Simulation summary

Calculations on CaBe2N2 [No. 140] with G0W0 from r2SCAN yield a calculated Eg,dir − Eg (G0W0+SOC) of 0.11 eV.
With G0W0 from r2SCAN (with r2SCAN's spin-orbit coupling added), we obtain for La2SbN [No. 11] a calculated Eg,dir − Eg (G0W0+SOC) of 0.00 eV.